Simulation summary

CoSi₂ film grown by thermal ALD from successive Co(CH₂CHCH₂)(CO)₃, SiCl₄ and H₂ exposures, in that order, on Si-terminated CoSi₂(111), doses: 10 Pa for 2 s then 100 Pa for 10 s then 100 Pa for 10 s, with 5 s purges by a mean-field microkinetic model on rev-vdW-DF2 (worse than guessing on published processes) (remark: this model missed its lab check; growth from the precursor alone may be false; the model has no sink for the precursor's carbon, so any that stays limits growth; unlimited, CVD-like growth from an endless supply of gas, off the film's composition, with solid C favoured) -> net number of Co atoms deposited per unit area per cycle at 300 °C 1.7 atoms/nm², net number of Co atoms deposited per unit area per cycle at 400 °C 15 atoms/nm²